First-principles data

bare Mo(110), tetrakis(dimethylamido)hafnium adsorbed on a full inhibitor layer of acetylacetone (enol) (bound by Hacac → C5H7O2* + ½ H2; 3.3 per nm²), less one molecule per cell,, 1.54 nm² cell, gas at 10 Pa / transition-state theory on r2SCAN+rVV10 (remark: not checked against measurements; with estimated vibrations) / log10 of the equilibrium fractional coverage by the intact molecule, ignoring reactions (250 °C): -8.1